Computed values

Task: estimate the LAK on r2SCAN geometries result for an O atom (bonded to 4 Zn; 3.55 Å from the defect) at an O vacancy (charge 0; the missing O was bonded to 4 Zn; nearest metals Zn at 1.6 Å, Zn at 1.8 Å, Zn at 1.9 Å, Zn at 2.1 Å and Zn at 3.5 Å) in amorphous indium zinc oxide with an atomic In:Zn ratio of 1:3 (remark: such values missed their lab check; a learned potential made the glass).
Answer: ¹⁷O NMR quadrupolar coupling parameter C_Q -2.70 MHz